compound  space group  measured  functional  remark  result
ZrTiNi8As4  Cmmm  -  GGA-PBEsol  -  ρ 8.458 g/cc; mean nearest-neighbour distance 2.378 Å; lattice parameter a 9.752 Å; cell length b 9.848 Å; lattice parameter c 3.714 Å; average nearest-neighbor distance around Zr (CN = 18) 2.999 Å
NaLi2Rh3O6  C2/m, monoclinic  -  GGA-PBE  -  ρ 5.967 g/cc; mean nearest-neighbour distance 2.103 Å; lattice parameter a 5.394 Å; cell length b 9.322 Å; lattice parameter c 5.214 Å; angle β between the conventional lattice vectors a and c 110.4 degrees
Hf2ZrTiTe8  P2/m  -  PBE+D3(BJ)  -  ρ 7.638 g/cc; mean nearest-neighbour distance 2.828 Å; lattice parameter a 6.655 Å; cell length b 3.831 Å; lattice parameter c 12.94 Å; angle β between the conventional lattice vectors a and c 90.16 degrees
ordered In0.5Ga0.5AlO3  Cm, monoclinic  -  GGA-PBE  -  ρ 4.973 g/cc; mean nearest-neighbour distance 1.867 Å; lattice parameter a 12.51 Å; cell length b 3.102 Å; lattice parameter c 5.901 Å; angle β between the conventional lattice vectors a and c 102.8 degrees
LiMg4B3N6  Im-3m, cubic  -  r²SCAN  -  ρ 2.520 g/cc; mean nearest-neighbour distance 1.663 Å; lattice parameter a 6.625 Å; average nearest-neighbor distance around Mg (CN = 6) 2.367 Å
Ni8Al4Bi3Sb  Cm  -  LDA  -  ρ 9.378 g/cc; mean nearest-neighbour distance 2.454 Å; lattice parameter a 10.30 Å; cell length b 7.793 Å; lattice parameter c 7.777 Å; angle β between the conventional lattice vectors a and c 131.2 degrees
ordered SrZr0.5Ti0.5O3  P4/mmm, tetragonal  -  GGA-PBE  -  ρ 5.099 g/cc; mean nearest-neighbour distance 2.164 Å; lattice parameter a 5.721 Å; lattice parameter c 4.082 Å; average nearest-neighbor distance around Sr (CN = 12) 2.870 Å
InGa2Al3As2P4  Cm, monoclinic  -  GGA-PBEsol  -  ρ 3.846 g/cc; mean nearest-neighbour distance 2.390 Å; lattice parameter a 14.69 Å; cell length b 3.950 Å; lattice parameter c 9.414 Å; angle β between the conventional lattice vectors a and c 105.7 degrees
ordered EuPtAl2.5Ga0.5  Amm2, orthorhombic  -  GGA-PBEsol  -  ρ 7.688 g/cc; mean nearest-neighbour distance 2.609 Å; lattice parameter a 5.994 Å; cell length b 5.992 Å; lattice parameter c 10.81 Å; average nearest-neighbor distance around Ga (CN = 4) 2.618 Å
Zr2CoFeIn  Cmmm, orthorhombic  -  GGA-PBEsol  -  ρ 8.181 g/cc; mean nearest-neighbour distance 2.554 Å; lattice parameter a 9.935 Å; cell length b 10.14 Å; lattice parameter c 3.319 Å; average nearest-neighbor distance around Fe (CN = 9) 2.696 Å
ordered RuTe0.5Se1.5  P21, monoclinic  -  GGA-PBEsol  -  ρ 8.533 g/cc; mean nearest-neighbour distance 2.489 Å; lattice parameter a 6.041 Å; cell length b 6.042 Å; lattice parameter c 6.044 Å; angle β between the conventional lattice vectors a and c 91.34 degrees
ordered Hf0.5Ti0.5MoO4  Pmmm, orthorhombic  -  GGA-PBE  -  ρ 6.432 g/cc; mean nearest-neighbour distance 2.027 Å; lattice parameter a 3.155 Å; cell length b 6.672 Å; lattice parameter c 6.698 Å; average nearest-neighbor distance around Mo (CN = 6) 2.030 Å
ordered Al0.75In0.25Sb  P-43m, cubic  -  GGA-PBEsol  -  ρ 4.640 g/cc; mean nearest-neighbour distance 2.694 Å; lattice parameter a 6.252 Å; average nearest-neighbor distance around Al (CN = 4) 2.680 Å; average nearest-neighbor distance around In (CN = 4) 2.793 Å
ZrTa2C3  Immm  -  GGA-PBEsol  -  ρ 11.80 g/cc; mean nearest-neighbour distance 2.233 Å; lattice parameter a 3.185 Å; cell length b 4.515 Å; lattice parameter c 9.574 Å; average nearest-neighbor distance around Ta (CN = 6) 2.243 Å
zinc metagermanate  C2/c, monoclinic  -  GGA-PBE  -  ρ 4.917 g/cc; mean nearest-neighbour distance 1.813 Å; lattice parameter a 10.24 Å; cell length b 9.557 Å; lattice parameter c 5.507 Å; angle β between the conventional lattice vectors a and c 111.1 degrees
ordered AlAs0.75P0.25  Cm, monoclinic  -  GGA-PBEsol  -  ρ 3.389 g/cc; mean nearest-neighbour distance 2.417 Å; lattice parameter a 14.75 Å; cell length b 3.974 Å; lattice parameter c 6.874 Å; angle β between the conventional lattice vectors a and c 117.8 degrees
Cs12Bi3Sb  Pm-3m, cubic  -  GGA-PBE  -  ρ 4.574 g/cc; mean nearest-neighbour distance 4.090 Å; lattice parameter a 9.476 Å; average nearest-neighbor distance around Sb (CN = 8) 4.077 Å; average nearest-neighbor distance around Bi (CN = 8) 4.112 Å
germanium oxide  P6422, hexagonal  GeO2 (α, tetragonal, P42/mnm): density 6.239 g/cm³ (293 K)  GGA-PBEsol  -  ρ 3.463 g/cc; lattice parameter a 5.408 Å
TiSi2O6  C2, monoclinic  -  GGA-PBE  -  ρ 2.399 g/cc; mean nearest-neighbour distance 1.653 Å; lattice parameter a 9.481 Å; cell length b 5.060 Å; lattice parameter c 5.774 Å; angle β between the conventional lattice vectors a and c 91.18 degrees
In2AlP2As  Cm, monoclinic  -  GGA-PBE  -  ρ 4.294 g/cc; mean nearest-neighbour distance 2.480 Å; lattice parameter a 18.11 Å; cell length b 4.152 Å; lattice parameter c 8.314 Å; angle β between the conventional lattice vectors a and c 103.3 degrees
magnesium metagermanate  C2/m, monoclinic  MgGeO3 (ilmenite, R-3): density 4.97 g/cm³  GGA-PBEsol  -  ρ 4.748 g/cc; mean nearest-neighbour distance 1.869 Å; lattice parameter a 11.04 Å; cell length b 2.948 Å; lattice parameter c 6.457 Å; angle β between the conventional lattice vectors a and c 105.3 degrees
ordered Si0.5Ge1.5N2O  P1, triclinic  -  GGA-PBEsol  -  ρ 4.156 g/cc; mean nearest-neighbour distance 1.735 Å; lattice parameter a 5.058 Å; cell length b 5.430 Å; lattice parameter c 5.434 Å; average nearest-neighbor distance around Si (CN = 4) 1.708 Å
Pt2BiP3  P21, monoclinic  -  GGA-PBEsol  -  ρ 10.81 g/cc; mean nearest-neighbour distance 2.357 Å; lattice parameter a 5.966 Å; cell length b 5.959 Å; lattice parameter c 5.990 Å; angle β between the conventional lattice vectors a and c 93.09 degrees
Sr3TaNb2O9  P-3m1, trigonal  -  r²SCAN  -  ρ 6.506 g/cc; mean nearest-neighbour distance 2.171 Å; lattice parameter a 5.709 Å; lattice parameter c 6.995 Å; average nearest-neighbor distance around Ta (CN = 6) 1.997 Å; average nearest-neighbor distance around Nb (CN = 6) 2.030 Å
TiSiN2O  Cc, monoclinic  -  GGA-PBE  -  ρ 2.768 g/cc; mean nearest-neighbour distance 1.719 Å; lattice parameter a 9.607 Å; cell length b 5.845 Å; lattice parameter c 5.127 Å; angle β between the conventional lattice vectors a and c 90.07 degrees
ordered In0.75Ga0.25Se0.5Te0.25S0.25  P31m, trigonal  -  PBE+D3(BJ)  -  ρ 5.197 g/cc; mean nearest-neighbour distance 2.597 Å; lattice parameter a 6.902 Å; lattice parameter c 17.00 Å; average nearest-neighbor distance around S (CN = 3) 2.534 Å; average nearest-neighbor distance around Te (CN = 3) 2.816 Å
Ta3ZrNb2N3  Cm, monoclinic  -  r²SCAN  -  ρ 11.58 g/cc; mean nearest-neighbour distance 2.155 Å; lattice parameter a 5.344 Å; cell length b 9.273 Å; lattice parameter c 4.990 Å; angle β between the conventional lattice vectors a and c 90.48 degrees
ZnCd3Se4O12  P-1  -  GGA-PBEsol  -  ρ 5.836 g/cc; mean nearest-neighbour distance 1.831 Å; lattice parameter a 5.220 Å; cell length b 6.187 Å; lattice parameter c 8.023 Å; average nearest-neighbor distance around Cd (CN = 6) 2.326 Å
Mn3Fe2Pt3Ni4  Pm, monoclinic  -  GGA-PBEsol  not the ground state  ρ 12.49 g/cc; mean nearest-neighbour distance 2.535 Å; lattice parameter a 5.163 Å; cell length b 3.632 Å; lattice parameter c 8.160 Å; angle β between the conventional lattice vectors a and c 107.7 degrees
AgSbTeSe  I-4m2, tetragonal  -  r²SCAN  -  ρ 6.990 g/cc; mean nearest-neighbour distance 2.859 Å; lattice parameter a 5.965 Å; lattice parameter c 11.65 Å; average nearest-neighbor distance around Te (CN = 6) 2.991 Å; average nearest-neighbor distance around Se (CN = 6) 2.929 Å
CoNiZr2O6  R3, rhombohedral  -  GGA-PBEsol  -  ρ 5.886 g/cc; mean nearest-neighbour distance 2.031 Å; lattice parameter a 5.307 Å; lattice parameter c 13.74 Å; average nearest-neighbor distance around Zr (CN = 6) 2.105 Å
InScAl2O6  Cm  -  r²SCAN  -  ρ 4.749 g/cc; mean nearest-neighbour distance 1.880 Å; average nearest-neighbor distance around Sc (CN = 6) 2.148 Å